Formula, Symmetry, System, Method, Remark, Result
NdIrSi₃, "I4mm, #107", -, r²SCAN, -, DOS near E_F (about ±0.4 eV) 0.557 states/eV per atom; spin polarisation near the Fermi level 51.18 %; highest spin magnetic moment among all atomic sites 2.796 μ_B
W₂TiMoTe₈, "P3m1, #156", "As substituting for Te (As_Te) (site 8 of 8), substitution level 1/24", HSE, -, DOS near E_F (about ±0.4 eV) 0.200 states/eV per atom
HfPdGa, P-62c, "Ni substituting for Pd (10-fold site), 1 in 12", r²SCAN, -, DOS near E_F (about ±0.4 eV) 0.368 states/eV per atom
SrRh₆SbAs₃, "P6̄m2, #187", "neutral vacant Rh site (Va_Rh) (11-fold site), supercell size: 33 atoms", r2SCAN+SOC, -, DOS near E_F (about ±0.4 eV) 0.475 states/eV per atom
Mg2Si, P-62m, "neutral Si interstitial, 54-atom cell", GGA-PBEsol, -, DOS near E_F (about ±0.4 eV) 0.186 states/eV per atom
Ta₃S₂, "I4/mmm, #139", -, LDA, -, DOS near E_F (about ±0.4 eV) 0.515 states/eV per atom
LaHf2Pd9, P4/mmm, "Au substituting for Pd (site 1 of 4), 1 in 18", HSE, -, DOS near E_F (about ±0.4 eV) 0.081 states/eV per atom
Hf₂Ta₂GaSi, "C2, #5", -, r²SCAN, -, "DOS near E_F (about ±0.4 eV) 0.444 states/eV per atom; shear modulus (VRH average) 118.8 GPa; Young's modulus E in the Hill approximation 290.3 GPa; energy of mixing ΔE_mix (reference states: HfTaGa and HfTaSi, both in space group Ima2) -1.397 meV/atom; Voigt-Reuss-Hill Poisson ratio ν_VRH 0.222; longitudinal sound velocity v_l (polycrystalline) 5.079 km/s"
Mg₃Zr, "P6₃/mmc, #194", "neutral vacant Mg site (Va_Mg), supercell size: 24 atoms", BEEF-vdW, -, DOS near E_F (about ±0.4 eV) 0.762 states/eV per atom
Ta3NbCo8, Imm2, -, r²SCAN, -, DOS near E_F (about ±0.4 eV) 1.222 states/eV per atom; spin polarisation near the Fermi level -15.74 %; highest spin magnetic moment among all atomic sites 1.714 μ_B
CeIrSn, "P6̄2m, #189", "Ag substituting for Ir (Ag_Ir) (next to 3 Ce and 6 Sn), substitution level 1/9", GGA-PBEsol, -, DOS near E_F (about ±0.4 eV) 2.744 states/eV per atom; spin polarisation near the Fermi level 27.57 %; highest spin magnetic moment among all atomic sites 0.407 μ_B
TiRuIrSn, "I4̄m2, #119", "neutral Ir-on-Ru antisite (Ir_Ru), supercell size: 32 atoms", HSE, -, DOS near E_F (about ±0.4 eV) 0.245 states/eV per atom
YZnGa2, P4/mmm, "neutral Y interstitial, 32-atom cell", GGA-PBEsol, -, DOS near E_F (about ±0.4 eV) 0.445 states/eV per atom
ordered Ta₀.₆₂₅Nb₀.₃₇₅W, "Cmm2, #35", -, HSE, -, DOS near E_F (about ±0.4 eV) 0.667 states/eV per atom; shear modulus (VRH average) 71.97 GPa; Young's modulus E in the Hill approximation 197.6 GPa; Voigt-Reuss-Hill Poisson ratio ν_VRH 0.372
SrMgPt₂Sn, "I4̄m2, #119", "neutral vacant Pt site (Va_Pt), supercell size: 25 atoms", r²SCAN, -, DOS near E_F (about ±0.4 eV) 0.467 states/eV per atom
Y3NiAl3, P-1, "neutral Al vacancy (next to 2 Al and 3 Ni), 28-atom cell", vdW-DF-C09, -, DOS near E_F (about ±0.4 eV) 0.888 states/eV per atom
Ag₃GeS₄, "Pmn2₁, #31", "neutral vacant S site (Va_S) (site 2 of 3), supercell size: 32 atoms", r²SCAN, -, DOS near E_F (about ±0.4 eV) 0.493 states/eV per atom
NbIn, I4/mmm, -, HSE, -, DOS near E_F (about ±0.4 eV) 0.512 states/eV per atom
MoN, "P3m1, #156", "La substituting for Mo (La_Mo), substitution level 1/18", HSEsol, -, DOS near E_F (about ±0.4 eV) 0.338 states/eV per atom
CoNi₂CuAl₄, "R3̄m, #166", "Pd substituting for Ni (Pd_Ni), substitution level 1/8", HSE, -, DOS near E_F (about ±0.4 eV) 0.262 states/eV per atom
TiWRh₃Co₃, "P4̄m2, #115", -, GGA-PBEsol, -, DOS near E_F (about ±0.4 eV) 0.855 states/eV per atom
Y₂AgZn₄Al₃, "P4̄m2, #115", "neutral vacant Zn site (Va_Zn) (site 3 of 3), supercell size: 30 atoms", optB88-vdW, -, DOS near E_F (about ±0.4 eV) 0.478 states/eV per atom
CaRhN, "P4₂/mmc, #131", -, HSE, -, DOS near E_F (about ±0.4 eV) 0.283 states/eV per atom
TiNb₂C₂, "C2/c, #15", "Ag substituting for Ti (Ag_Ti), substitution level 1/6", BLYP, -, DOS near E_F (about ±0.4 eV) 0.486 states/eV per atom
Ti4N, Cmmm, -, GGA-PBEsol, -, DOS near E_F (about ±0.4 eV) 0.898 states/eV per atom
Sc₃HfAl₈, "R3m, #160", "Y substituting for Sc (Y_Sc) (next to 12 Al, 1 Hf and 3 Sc), substitution level 1/12", GGA-PBEsol, -, DOS near E_F (about ±0.4 eV) 0.500 states/eV per atom
TiRuSi, "Pnma, #62", "neutral vacant Ti site (Va_Ti), supercell size: 24 atoms", rSCAN, "doubtful: the average over energy may be far from the value at the Fermi level itself, and can even change the other way", DOS near E_F (about ±0.4 eV) 0.578 states/eV per atom
Ir₄Mg₃Si, "Fmmm, #69", -, r2SCAN-L, -, DOS near E_F (about ±0.4 eV) 0.353 states/eV per atom
Ti₃Te, "Pm3̄n, #223", -, WC, -, DOS near E_F (about ±0.4 eV) 1.385 states/eV per atom
MnNi₃, "P6₃/mmc, #194", "Cd substituting for Mn (Cd_Mn), substitution level 1/6", r2SCAN+rVV10, -, DOS near E_F (about ±0.4 eV) 0.703 states/eV per atom; spin polarisation near the Fermi level -48.09 %; cell spin magnetic moment 29.86 μ_B; highest spin magnetic moment among all atomic sites 3.675 μ_B
TaW2S4Te2, Cm, -, LDA, -, DOS near E_F (about ±0.4 eV) 0.366 states/eV per atom
ScNi2Ge3, Fmmm, "Co substituting for Ni (5-fold site), 1 in 8", BEEF-vdW, -, DOS near E_F (about ±0.4 eV) 0.546 states/eV per atom